Computed values

Within LDA+SOC, Fe2 Mn1 Si1 in Fm-3m, No. 225 (+3% biaxial strain in the (001) plane, other dimensions held) is found to have a net magnetic moment μ of 0.75 μ_B/atom. As measured, unstrained Fe2 Mn1 Si1 (L2_1, Fm-3m) has a saturation moment per atom of 0.44 μB.
Al2 Ge1 Mn1 in Cmcm, No. 63 (spins alternating (100) planes) was studied in DFT (r2SCAN), where its net magnetic moment μ equals 0.00 μ_B/atom.